DFT results

According to HSEsol, Ag4Br3Cl (Amm2) has a calculated bandgap energy of 2.27 eV.
At the LDA level, Tl5Br3I2 (C2/m) shows an electron effective mass m* of 0.24 m_0.